Simulation summary

DFT-PBEsol predicts that SrLa₂Te₂F₄ (I4/mmm) (remark: doubtful) has a static dielectric constant ε_0 of 16.4. DFT-PBEsol predicts that Sc₄In₂AlN₇ (R3m) (remark: doubtful) has a lattice contribution to the c-axis thermal conductivity at 300 K of 6.618 W/(m·K). PBEsol+DMFT predicts that Co₃PtN (Pm-3m) has a largest long-lived d-shell local moment in the paramagnetic state of 0.890 μ_B, an instantaneous d-shell moment (maximum over sites) of 1.652 μ_B and a quasiparticle mass enhancement 1/Z of 2.422. hybrid DFT (HSE06) gives ordered MgTe₀.₇₅S₀.₂₅ (Cm) a softest optical mode frequency at q = 0 (negative if unstable) of 43.55 cm^-1.